Formula, Symmetry, System, Functional, E_t − E_v [eV], Lattice deformation energy [eV]
Dy3CuGeSe7, P63, self-trapped hole, DFT-r2SCAN, 0.24, 0.24